Calculated properties

Task: estimate the PBEsol result for ordered SrBr<sub>1.75</sub>Cl<sub>0.25</sub> in P-43m.
Answer: calculated bandgap 4.18 eV